formula & symmetry & system & theory & remark & result \\
\hline
otherwise Cl-terminated Si(001)-(2×1) with rebonded SB steps & - & reaction H* + H* → H2(g) (recombinative desorption) at two neighbouring rebonded atoms at a step's foot (Ge-H and Ge-H), slab model with a 4.73 nm² lateral cell & rev-vdW-DF2//r²SCAN+rVV10 & r2SCAN+rVV10 missed its lab check on barriers; a state with two lone dangling bonds may have a lower, spin-polarized form; its electronic state is in doubt & reverse barrier (from the adsorbed products) -0.05 eV \\
RuAl & Pm-3m & under a constant hydrostatic pressure of 4 GPa, in tension along [111], other stresses relaxed, stress and strain counted from the hydrostatic state & RPBE & - & true tensile stress (at 1% tensile strain) 3.05 GPa; true tensile stress (at 2.5% tensile strain) 7.06 GPa; true tensile stress (at 5% tensile strain) 12.6 GPa; true tensile stress (at 7.5% tensile strain) 16.7 GPa; true tensile stress (at 10% tensile strain) 19.7 GPa; true tensile stress (at 12.5% tensile strain) 21.6 GPa \\
Sb(OH)$_2$⁻ formation through loss of neutral OH in DEA to gaseous Sb(OH)$_3$ & - & - & ωB97M-V//ωB97X-D3(BJ) & not checked against measurements & thermochemical threshold energy at 0 K 2.76 eV \\
bare ruthenium (0001) substrate & - & band of the C-C stretch of CH bonded to two C and Ru (the 2nd highest in wavenumber of 4 such; one mode per cell) at the reacting site after the step aniline → NHPh* + H* (aniline dissociates at a bond to H), computational cell 1.0 nm² in area & r²SCAN+rVV10 & the product may have lower forms & mean length of the stretching bonds 1.443 Å; Cartesian force constant between the bond's two atoms (along the bond) 24.6 eV/Å²; share of the named motion in the band 75 % \\